DFT results

Task: estimate the LDA result for Hf2SnS6 (P-31m).
Answer: electron effective mass m* 0.55 m_0

Q: What does AK13 give for BaCa4Te2Se3 (Cm) (remark: doubtful)?
A: The electron effective mass m* is 0.53 m_0.

Task: estimate the mTASK result for Hf2SnS5Se (Cm).
Answer: electron effective mass m* 0.55 m_0

Task: estimate the rVV10 result for a nanosheet of CaOCl (C2/m) (3 layers thick) (remark: doubtful).
Answer: electron effective mass m* 0.87 m_0

Task: estimate the BLYP result for wurtzite AlAs (P6_3mc).
Answer: electron effective mass m* 0.10 m_0
Measurements on AlAs (zinc blende, F-43m) find an electron mass of 0.71 m_e (density-of-states).

Q: What does BEEF-vdW give for Al2Si2S5O (Cm) (remark: doubtful)?
A: The electron effective mass m* is 0.61 m_0.

Q: What does r2SCAN+D3(BJ) give for TeS2 (C2) (remark: doubtful: it relaxed to a cell whose proportions differ from the given one's by over 8%)?
A: The electron effective mass m* is 0.78 m_0.

Task: estimate the r²SCAN result for MgCd3Te4 (P-43m).
Answer: electron effective mass m* 0.12 m_0

Task: estimate the LAK result for AlSb (P4_2/mnm).
Answer: electron effective mass m* 0.23 m_0
As measured, AlSb (F-43m) has an electron mass of 0.39 m_e (300 K).

Task: estimate the PBEsol result for a nanosheet of InS.
Answer: electron effective mass m* 0.24 m_0

Task: estimate the r2SCAN+D3(BJ) result for Sc2AlInSe6 (Cm).
Answer: electron effective mass m* 0.48 m_0

Q: What does r²SCAN give for ordered Hf0.5Ti0.5O2 (P2/c) (remark: doubtful: the cells may differ in a second way, such as a distortion that only some of them made, so their differences needn't come from the stated change)?
A: The electron effective mass m* is 4.58 m_0.

Q: What does LAK give for O3-NiO2?
A: The electron effective mass m* is 0.90 m_0.

Q: What does AK13 give for Hf2ZrTiPt4S16 (C2/m) (remark: doubtful)?
A: The electron effective mass m* is 1.06 m_0.

Q: What does MS-PBEl give for Sr4BiSbO (Cmcm)?
A: The electron effective mass m* is 0.22 m_0.

Task: estimate the r2SCAN+rVV10 result for InSbSe (Pm).
Answer: electron effective mass m* 0.36 m_0

Q: What does r2SCAN+D3(BJ) give for a nanosheet of CdCl2 (R-3m) (1L)?
A: The electron effective mass m* is 0.47 m_0.

Q: What does PBEsol give for ordered CdS0.5Te0.5 (I-42d)?
A: The electron effective mass m* is 0.07 m_0.

Task: estimate the r²SCAN result for Ag8SiGe3S12 (P1).
Answer: electron effective mass m* 0.23 m_0

Task: estimate the LDA result for a nanosheet of rhombohedral Bi2Te3 (3 layers thick).
Answer: electron effective mass m* 0.08 m_0

Q: What does WC give for Cs3AgAuI (C2/c) (remark: doubtful)?
A: The electron effective mass m* is 0.68 m_0.

Q: What does r2SCAN+rVV10 give for zinc-blende MgTe (remark: doubtful: the result may have an error that comes from the set-up or the analysis)?
A: The electron effective mass m* is 0.30 m_0.

Task: estimate the PBEsol result for TlTaF6 (R-3m).
Answer: electron effective mass m* 1.69 m_0

Q: What does r²SCAN give for KTlHgSnTe4 (I222)?
A: The electron effective mass m* is 0.25 m_0.